DFT results

## beta-Ga2O3 in C2/m, Ta on Ga's site, charge +1, spin 1/2, on the Ga site with 6 O at a mean 2.00 Å, about Cs symmetry, nucleus: Ga with 6 O at 1.91 to 2.08 Å, 3.14 Å from the atom with the most spin, mean of 2 alike
HSE06 hybrid DFT results
remark: sensitive to the k-mesh
CQ(⁶⁹Ga): 7.58 MHz
asymmetry parameter η: 0.82
local spin population from Voronoi analysis: 0.018 electrons
PAW-sphere s spin population of the atom: 0.016 electrons
net p-electron spin within the atom's projector augmented-wave sphere: 0.005 electrons
atomic d spin population ρd (PAW sphere): 0.001 electrons

## wurtzite gallium nitride in P6₃mc, no. 186, interstitial W (Wᵢ), charge +1, spin 1/2, about Cs symmetry, nucleus: Ga with 4 N at 1.93 to 1.96 Å, 4.01 Å from the atom with the most spin, mean of 2 alike
HSE06 hybrid DFT results
remark: the sign means little, as η is near 1
CQ(⁶⁹Ga): 9.23 MHz
asymmetry parameter η: 0.91